Calculated properties

r²SCAN predicts that monoclinic BiSc₆Sb₂As₃ (C2/m, no. 12) has a computed band gap of 0.00 eV. r²SCAN predicts that orthorhombic ordered Ta₀.₂₅Nb₀.₇₅Ir (Pmma, no. 51) has a computed band gap of 0.00 eV. r²SCAN+U predicts that SrMg14VO16 (Pmmm) has a computed band gap of 1.64 eV. HSE gives CsTbSiS4 (P212121) (remark: 4f levels left out) a computed band gap of 3.90 eV. r²SCAN predicts that tetragonal intermetallic Sr₂Rh₃PtGa₄ (P4̄m2, no. 115) has a computed band gap of 0.00 eV. HSE predicts that triclinic Hg₂NpO₄ (mercury neptunium oxide) (P1̄, no. 2) has a computed band gap of 2.08 eV. HSE predicts that cubic ordered GaSb₀.₂₅As₀.₇₅ (P4̄3m, no. 215) has a computed band gap of 0.83 eV. In the lab, GaSb0.25As0.75 (alloy, F-43m) shows a band gap of 1.08 eV (film, 300 K, photoemission). r²SCAN+rVV10 predicts that orthorhombic BaP (barium phosphide) (Pbca, no. 61) has a computed band gap of 0.83 eV. HSE gives tetragonal Zr₂Nd₂O₅S₂ (I4/mmm, no. 139) (remark: 4f levels left out) a computed band gap of 3.31 eV. HSE gives trigonal RbCaLaBr₆ (rubidium calcium lanthanum bromide) (P3̄1c, no. 163) a computed band gap of 5.75 eV. r²SCAN predicts that Na2Lu(CO3)2F (C2/c) has a computed band gap of 5.53 eV. HSE predicts that YInSeS (P-6m2) has a computed band gap of 1.22 eV.